First-principles data

rev-vdW-DF2 predicts that the transfer of VF5 from the crystal to the gas phase (chain structure, space group Pnma, 8 formula units per primitive cell) (remark: this method missed its lab check on differences between like compounds) has a ΔZPE of sublimation of -2.8 kJ/mol.
rev-vdW-DF2 gives solid C3H9BF3P (SMILES C[P+](C)(C)[B-](F)(F)F) (molecular crystal, space group P21/m, Z = 2 in the primitive cell) (remark: this method missed its lab check on differences between like compounds) a ΔZPE of sublimation of -6.2 kJ/mol.
rev-vdW-DF2 predicts that solid Sn(S2CNEt2)4 (molecular crystal, space group C2/c, 2 formula units per primitive cell) (remark: this method missed its lab check on differences between like compounds) has a ΔZPE of sublimation of -6.0 kJ/mol.
rev-vdW-DF2 predicts that the sublimation Os2(C5H4Me)2(CO)4(s) → Os2(C5H4Me)2(CO)4(g) (molecular crystal, P21/c symmetry, primitive-cell Z = 2, hypothetical structure with the Ru analogue as template) (remark: this method missed its lab check on differences between like compounds) has a ΔZPE of sublimation of -3.2 kJ/mol.